[r2SCAN+rVV10] unsupported (011) nanosheet comprising 8 cationic layers of m-ZrO2 (P21/c), with 1 × (O replaced by 2 Cl) on each face per 38 Å² cell (remark: not checked against measurements; the k-mesh can miss a band edge): mean ionization potential (IP) of the top and bottom surfaces = 8.58 eV, electron affinity averaged over both surfaces = 4.46 eV, calculated VBM–CBM gap (counting any surface states) = 4.12 eV
[one-shot HSE06 on r2SCAN+rVV10 orbitals and geometries] unsupported 2-cation-layer (001) slab cleaved from ferroelectric o-HfO2 (Pca21), polar axis c, bare, faces named by its polarization as cut (remark: not checked against measurements; the film left that phase as it relaxed, and what it became depends on the search; the k-mesh can miss a band edge): ionisation energy of the positively polarised face = 8.34 eV, ionization energy of the negative polar surface = 8.34 eV, P+ surface electron affinity = 2.29 eV, electron affinity of the negative polar surface = 2.29 eV, calculated VBM–CBM gap (counting any surface states) = 6.05 eV
[HSE06 on r2SCAN+rVV10 geometries] unsupported 6-cation-layer (010) slab cleaved from ferroelectric o-Hf0.5Zr0.5O2 (Pca21), polar axis c, Hf and Zr in alternate planes, with 2 × (O replaced by NH) on each face per 27 Å² cell (remark: not checked against measurements; sensitive to the arrangement of H; the k-mesh can miss a band edge): mean ionization potential (IP) of the top and bottom surfaces = 6.24 eV, electron affinity averaged over both surfaces = 1.60 eV, calculated VBM–CBM gap (counting any surface states) = 4.63 eV
[one-shot HSE06 on r2SCAN+rVV10 orbitals and geometries] a free-standing (101) film of 6 cation layers cut from rutile (P42/mnm) TiO2, 2×1 cell, with 2 HCl taken up on each face per 50 Å² cell (remark: not checked against measurements; sensitive to the arrangement of H; the k-mesh can miss a band edge): mean ionization potential (IP) of the top and bottom surfaces = 8.80 eV
[one-shot HSE06 on r2SCAN+rVV10 orbitals and geometries] free-standing (110) film of 7 cation layers cut from zinc blende (F-43m) GaN, indexed on a 4.5 × 4.5 × 4.5 Å cell, bare (remark: this method missed its lab check; the k-mesh can miss a band edge): bulk-referenced ionization potential (average of the two surfaces) = 6.72 eV
[one-shot HSE06 on r2SCAN+rVV10 orbitals and geometries] unsupported ultrathin film of alpha-phase Al2O3 (corundum, R-3c) consisting of 6 cation layers parallel to (11-20), indexed on a 4.8 × 4.8 × 13.0 Å cell, with 2 NH3 taken up on each face per 36 Å² cell (remark: not checked against measurements; sensitive to the arrangement of H; the k-mesh can miss a band edge): mean ionization potential (IP) of the top and bottom surfaces = 5.78 eV
[r2SCAN+rVV10] Pbcn GeO2 (001) slab model (α-PbO2 prototype, 8 cation layers, no substrate), indexed on a 4.3 × 5.3 × 4.8 Å cell, bare (remark: not checked against measurements; the k-mesh can miss a band edge): mean ionization potential (IP) of the top and bottom surfaces = 7.92 eV, electron affinity averaged over both surfaces = 5.17 eV, calculated VBM–CBM gap (counting any surface states) = 2.75 eV
[one-shot HSE06 on r2SCAN+rVV10 orbitals and geometries] free-standing rock-salt (Fm-3m) ZnO(100) slab with 4 cation layers, bare (remark: not checked against measurements; the k-mesh can miss a band edge): mean ionization potential (IP) of the top and bottom surfaces = 6.20 eV, electron affinity averaged over both surfaces = 3.68 eV, calculated VBM–CBM gap (counting any surface states) = 2.52 eV
[r2SCAN+rVV10] unsupported (-111) nanosheet comprising 6 cationic layers of m-ZrO2 (P21/c), bare, doped with 1 Sr for Zr and 1 O vacancy per 44 Å² cell, dopants in the second cation layer (remark: not checked against measurements; the k-mesh can miss a band edge): vacuum level on the side nearer the dopants minus the valence band edge energy = 6.59 eV, ionization energy I of the face farther from the dopants = 6.76 eV, electron affinity of the surface near the dopants = 2.79 eV, electron affinity Eea of the film face away from the dopants = 2.96 eV, calculated VBM–CBM gap (counting any surface states) = 3.80 eV
[r2SCAN+rVV10] isolated AlN(0001) slab of 10 cation planes built from the P6_3mc wurtzite phase, 2×2 cell, with 3 × (F⁻ added on the positive face and H⁺ added on the negative face) per 33 Å² cell (remark: the same calculation in HSE06 missed its lab check; sensitive to the arrangement of H; the k-mesh can miss a band edge): depth of the bulk valence band maximum below the vacuum level of the positive polar face = 10.21 eV, ionization energy (IE) from the bulk VBM at the face with negative polarization charge = 3.69 eV